First-principles data

When the monoclinic GeSi2N4(010) surface (P21/m, monoclinic) (slab thickness = 7.5 Å) is calculated with LAK, the calculated electronic band gap is 1.3 eV.

When the (11-20) surface of PtCoSi4 (R-3m) (7.7 Å film) is calculated with DFT (PBE), the electronic DOS in a window of about ±0.2 eV centered on the Fermi energy is 0.434 states/eV per atom.

When the tetragonal PtNi3Al4(110) surface (P4/mmm, tetragonal) (slab thickness = 10.2 Å) is calculated with WC, the electronic DOS in a window of about ±0.2 eV centered on the Fermi energy is 0.462 states/eV per atom.

We ran AM05 on neutral interstitial Zn (Zn_i) in orthorhombic Mg2ZnS3 (Immm, orthorhombic) (30 atoms per supercell, pure elements as reference) (remark: doubtful: it includes the strain energy of another functional's geometry) and found that its energy of formation is 1.9 eV.

When 4H-silicon carbide is calculated with PET-OMat-S+D3(BJ) (machine-learned potential), the formation energy per atom is -0.3 eV/atom. In experiments on it, the formation enthalpy is -66.6 kJ/mol (4H).

When a neutral N vacancy (V_N) (site 3 of 4) in monoclinic Ge2SiN4 (Cc, monoclinic) (simulation box of 28 atoms) is calculated with DFT (PBEsol), the largest atomic spin magnetic moment is 0.224 Bohr magnetons.

We ran revPBE on the tetragonal GaPSe4(100) surface (I-4, tetragonal) (slab thickness = 9.0 Å) and found that its electron affinity χ is 4.2 eV.

When a sheet of MgCdI4 is calculated with DFT (PBEsol), the calculated electronic band gap is 2.2 eV.